First-principles data

hexagonal MgAlB4 in P6/mmm, (2+2) SL; DFT (r2SCAN); ρab (phonon-limited, 300 K): 3.209 μΩ cm; EPC constant λ: 0.365; 300 K electron mean free path: 44.09 nm
Ga2AlSbAs2 in Cm; DFT (r2SCAN); lowest ω_opt(Γ) (< 0 if imaginary): 70.28 cm⁻¹; average κL at 300 K: 26.82 W m-1 K-1; lattice thermal conductivity (κxx + κyy + κzz)/3 at 300 K with one isotope per element: 27.32 W m-1 K-1
tetragonal tungsten(VI) oxide in P4/nmm; hybrid DFT (HSE06) (remark: doubtful: two programs disagree under PBEsol); minimum first-shell distance around O: 1.725 Å
rhombohedral Sn3SeS5 in R3, uniaxially strained by -2.25% along [11-20]; r²SCAN+D3(BJ); lowest ω_opt(Γ) (< 0 if imaginary): 73.01 cm⁻¹
monoclinic Cu2InAlO4 in C2/m; evGW0@r²SCAN; computed smallest direct gap: 2.709 eV
rhombohedral ordered Mg2Si0.5Ge0.5 in R-3m; hybrid DFT (HSE06); computed smallest direct gap: 1.353 eV
Al2SbAs in P4/mmm, +2.4% uniaxial strain along [110]; PET-OMat-S (machine-learned potential); volume: 22 Å³ per atom
Fe3GeAl2 in P4/mmm; DFT (PBEsol) (remark: without LO-TO splitting); highest Γ-point phonon frequency: 352 cm⁻¹